DFT results

formula  space group  system  theory  remark  result  lab value
La₄GeSi₃  Pmm2  ε_biax = -0.75% in the (001) plane  HISS  -  theoretical band-gap energy 0.0 eV  -
Sr₄PBiS  I4mm  at p = 3 GPa  DFT-PBEsol  -  harmonic average of the effective mass of holes over crystal directions 0.484 m₀  -
Zr6B3N2  C2/m  on the lattice of Zr6C3N2  DFT (r2SCAN)  -  mean nearest-neighbour distance 2.286 angstrom; B-site bond length averaged over the 6 nearest neighbours 2.351 angstrom  -
AgNa₄Cl₅  Immm  -  hybrid DFT (HSE06)  -  density ρ 2.789 g/cc; mean nearest-neighbour distance 2.814 angstrom; a-axis lattice constant 3.999 angstrom; cell parameter along the b axis 5.639 angstrom; lattice constant c 19.91 angstrom; Ag-site bond length averaged over the 6 nearest neighbours 2.814 angstrom  -
Ag₂CuAsS₄  Fmm2  -  hybrid DFT (HSE06)  -  theoretical band-gap energy 1.1 eV  -
Hf3Ti2Se9Te  P3m1  -  r2SCAN+rVV10  -  average volume per atom 25 Å3/atom  -
Ta3W13  Amm2  +1% uniaxial strain along [010]  DFT (r2SCAN)  -  density of states N(E) averaged over approximately EF ± 0.4 eV 0.364 states/eV per atom; strain energy Es 1.709 meV atom⁻¹; longitudinal stress in uniaxial tension (+) or compression (−) 3.466 GPa  -
C₈H₆Se₂  P2₁/c  lattice fixed to that of C₈H₆S₂  HSE06+D3(BJ)  -  theoretical lowest direct bandgap 3.203 eV  -
MgHfZrAg  P4mm  -  DFT (r2SCAN)  -  reflectance R at λ = 589 nm 61.23 %; refractive index at 589 nm 3.015; extinction coefficient k at 589 nm 3.872; refractive index at 193 nm 1.417; extinction coefficient k at 193 nm 1.812  -
Ba2HfGeO6  P4/mmm  -2% uniaxial strain along [100]  PET-OMat-S (machine-learned potential)  -  average volume per atom 14 Å3/atom  -
RuO₄  C2/c  ε_biax = +2% in the (001) plane  BEEF-vdW  -  strain energy Es 0.420 meV atom⁻¹; average in-plane normal stress (+ tensile, − compressive) 0.362 GPa  -
Zr₂WTi₂C₅  R3m  uniaxial [0001] strain of +1%  OFR2  -  theoretical band-gap energy 0.0 eV  -
BaSrGeS₄  P2₁/m  uniaxial [100] strain of -1.6%  DFT-PBEsol  doubtful  electron effective mass 0.74 m₀  -
CuAsSe₄  C2/m  -  hybrid DFT (HSE06)  -  theoretical band-gap energy 0.0 eV  -
Na2SrSe2  P-3m1  -  DFT (r2SCAN)  -  harmonic average of the effective mass of holes over crystal directions 0.757 m₀  -
C18H10F2N2O4  P21/c  at 2 GPa  rVV10  -  frequency of the lowest Γ-point optical mode (negative values denote imaginary frequencies) 28.38 cm-1  -
PbCrF₆  R3̄m  -  DFT-PBEsol  -  E_form -2.4 eV/atom  -
CdTe  P3̄m1  -  rev-vdW-DF2  -  electron effective mass 0.12 m₀  CdTe (F-43m): electron mass 0.11 m_e (298 K)
In₂Al₅As₄P₃  R3m  at p = 0.5 GPa  DFT (r2SCAN)  -  average volume per atom 23 Å3/atom  -
CuFe₃Ni₃  R3m  -  SevenNet-0 (machine-learned potential)  -  K0 151 GPa  -
MgScPd₂  Cmmm  -  DFT-PBEsol  -  E_form -0.8 eV/atom  -
Sn₃CuO₄  Amm2  -  r2SCAN+rVV10  -  density ρ 5.924 g/cc; mean nearest-neighbour distance 2.052 angstrom; a-axis lattice constant 3.905 angstrom; cell parameter along the b axis 7.274 angstrom; lattice constant c 9.548 angstrom; Cu-site bond length averaged over the 4 nearest neighbours 1.935 angstrom  -
CsSnH  P2₁/m  -  LMBJ  -  theoretical band-gap energy 0.9 eV  -
scheelite-type CaMoO4  I41/a  -  DFT-PBEsol  -  G_VRH 36.93 GPa; modulus of elasticity (Hill average) 96.44 GPa; second-order elastic constant C11 146.0 GPa; second-order elastic constant C12 65.69 GPa; second-order elastic constant C13 49.54 GPa  shear modulus 40 GPa (tetragonal, single crystal, 298 K, Hill average of single-crystal constants, adiabatic, ultrasonic pulse), Young's modulus 103 GPa, C11 144 GPa (powellite, single crystal, 298 K), C12 66.4 GPa (tetragonal, single crystal, 298 K), C13 44.8 GPa (single crystal, 293 K)